DFT results

formula, space group, system, functional, remark, largest on-site spin moment [Bohr magnetons]
indium gallium aluminum phosphide (In5GaAlP7), "R3m, no. 160", "neutral aluminum-on-phosphorus antisite (AlP) (site 3 of 7), 42-atom supercell", AK13, -, 0.200
NiB2O4, C2/c, -, LAK, not the ground state, 1.719
Cu2MnSiS4, "I-42m, no. 121", "(100) surface plane, slab thickness = 13.2 Å", WC, -, 3.996
Mn2Ag2AlS6, -, "(010) film, about 10 Å thick (on the ordered crystal's own axes), with Te for the outermost S", hybrid DFT (HSE06), -, 3.453
silver nickel gallium fluoride (AgNi2GaF8), "Cmmm, no. 65", -, r2SCAN+rVV10, -, 1.758
potassium uranium fluoride (KUF6), "R-3, no. 148", "(11-20) surface plane, slab thickness = 3.8 Å", hybrid DFT (HSE06), -, 0.857
KOsOCl4, "P-1, no. 2", -, HSE06+D3(BJ), -, 0.748
K4Re2OCl10, "Fmmm, no. 69", -, DFT-PBEsol, "not the ground state; doubtful: differences from other cells or methods may come from unequal k-meshes, smearings or other settings", 0.448